Calculations on an oxygen-for-sulfur substitution in BaAu$_{2}$SnS$_{4}$ in No. 23 (on 1 of 16 sublattice sites) with r²SCAN yield a length of lattice vector a of 6.494 angstrom, a b-axis length of 8.050 angstrom, a lattice constant c of 8.131 angstrom, an average nearest-neighbor distance at the 2-coordinate dopant site of 2.037 angstrom and a volume change per atom of -0.899 %.
Calculations on a zinc-for-gallium substitution (site 3 of 5) in InGa$_{5}$AlP$_{7}$ in No. 44 (on 1 of 10 sublattice sites) with r²SCAN yield a length of lattice vector a of 3.884 angstrom, a b-axis length of 3.886 angstrom, a lattice constant c of 38.92 angstrom, an average nearest-neighbor distance at the 4-coordinate dopant site of 2.356 angstrom and a volume change per atom of -0.252 %.
With r²SCAN, we obtain for CaCu$_{6}$Al$_{6}$ in No. 12 a length of lattice vector a of 10.04 angstrom, a b-axis length of 8.570 angstrom and a lattice constant c of 4.997 angstrom.
Calculations on AgSnCl$_{3}$ in No. 148 with HSE06 yield a length of lattice vector a of 7.347 angstrom, a lattice constant c of 18.32 angstrom, a D$_{calc}$ of 3.873 g/cm³, a mean nearest-neighbour distance of 2.673 angstrom and a shortest interatomic distance of 2.665 angstrom.